| formula | space group | system | method | ionization potential [eV] |
|---|---|---|---|---|
| CdO | - | (10-10) film, about 12 Å thick, with Mg for the outermost Cd | vdW-DF-C09 | 5.03 |
| cesium potassium bromide (CsKBr2) | No. 166 | (11-20)-oriented surface, 7.5 Å thick layer | SCAN | 5.51 |